First-principles data

## CaYSc2Se4 [P2/m, no. 10], point defect Sr(Ca), 1 in every 4 substituted
PBEsol results
substitutional energy: 0.19 eV

## HfTi2In [P4/mmm]
r²SCAN results
lattice parameter a: 4.265 Å
cell parameter along the c axis: 4.209 Å
crystal density: 8.440 g cm⁻³
average nearest-neighbor distance ⟨dNN⟩: 2.996 Å
mean bond length at the Ti site for 12-fold coordination: 3.002 Å

## ZrCrGe [P-62m, no. 189], (10-10) face, 5.8 Å thick layer
PBEsol results
average nearest-neighbor distance ⟨dNN⟩: 2.561 Å
separation of the film's two opposite outermost atomic planes: 4.368 Å
separation of the closest pair of atoms: 2.444 Å

## MgAg2GeSe4 [I-4, no. 82], (100) face, 11.9 Å thick layer
PET-OMat-S (machine-learned potential) results
surface energy γ: 0.38 J/m^2

## RbKPtTe2 [Imm2, no. 44], neutral point defect v(Rb), 40-atom simulation cell
LC-ωPBE results
maximum local spin moment: 0.104 Bohr magnetons

## NbMn4P2 [P42/mnm, no. 136], (001) face, 3.6 Å thick layer
HSE06 results
remark: doubtful: it includes the strain energy of another functional's geometry
surface energy γ: 2.84 J/m^2

## Ba4SrIn6 [P-6m2, no. 187]
r²SCAN+SOC results
density of states within about 0.4 eV of the Fermi energy: 0.647 states/eV per atom

## Co4ZnGa3 [R-3m], (11-20) surface, 4.0 Å film
HSE06 results
remark: doubtful: the cells may be in different spin or electronic states, so their differences needn't come from the stated change
magnetic moment: 0.93 μB per atom

## MnAsS4 [C2/m], sheet, 1 layer
r²SCAN+rVV10 results
calculated E_gap: 0.00 eV

## Mg3CdZn4O8 [C2, no. 5]
LDA+U results
calculated maximum gap around the Fermi energy: 1.622 eV
calculated electronic gap between occupied and empty levels: 1.622 eV

## Mg3Zn8Ga [Cm, no. 8], neutral point defect v(Mg) (next to 1 Ga, 3 Mg and 12 Zn), relative to the pure elements, supercell of 36 atoms
PBEsol results
formation energy: 1.10 eV

## ZnSiN2 [R3m, no. 160], neutral point defect Si(Zn), 28-atom simulation cell
r²SCAN+D3(BJ) results
mean radial shift ⟨Δr⟩ of the defect's first neighbours (negative if inward): -0.197 Å
largest host-atom relaxation distance: 0.305 Å

## MnAl [P4/mmm, no. 123], point defect Bi(Mn), Bi doping level: 12.5%
HISS results
density of states within about 0.4 eV of the Fermi energy: 0.319 states/eV per atom
spin polarization around the Fermi energy: -32.16 %
M_tot per cell: 24.32 Bohr magnetons
maximum local spin moment: 3.857 Bohr magnetons

## RhIn2 [Fm-3m, no. 225], (111) face, 7.2 Å thick layer
LDA+SOC results
density of states within about 0.2 eV of the Fermi energy: 0.635 states/eV per atom

## tetradymite-type Sb2SeTe2
rVV10 results
calculated electronic gap between occupied and empty levels: 0.149 eV

## Cs2NaTiCl6, (110) thin film, thickness ≈ 11 Å
PBEsol results
lattice parameter a: 7.280 Å
b-axis length: 10.30 Å
average nearest-neighbor distance ⟨dNN⟩: 2.652 Å
out-of-plane distance between the outermost atoms: 10.50 Å

## Ta2RuNiSi2 [R3m, no. 160], (11-20) face, 8.1 Å thick layer
MACE-MPA-0 (machine-learned potential) results
surface energy γ: 2.09 J/m^2

## SrVSi2O7 [Cmcm, no. 63], point defect N(O) (site 4 of 4), 1 in every 28 substituted
HSE06 results
remark: doubtful
calculated maximum gap around the Fermi energy: 3.178 eV

## double perovskite La2NiRuO6
HISS results
maximum local spin moment: 1.762 Bohr magnetons

## PdPt3Ge2 [Pmc21, no. 26], (010) face, 15.2 Å thick layer
PBEsol results
surface energy γ: 1.34 J/m^2

## MnN [I4/m, no. 87], (110) face, 5.3 Å thick layer
LDA results
calculated E_gap: 0.00 eV

## TiPd3 [I4/mmm, no. 139], (100) face, 9.7 Å thick layer
HSEsol results
remark: doubtful: it includes the strain energy of another functional's geometry
surface energy γ: 2.13 J/m^2

## NbSe2IBr [P-1, no. 2], 2D sheet, 1 ML
HSE06+D3(BJ) results
E_vac − E_CBM: 3.80 eV

## CrB-type SrGe, (001) face, 10.3 Å thick layer
HSE06 results
calculated E_gap: 0.00 eV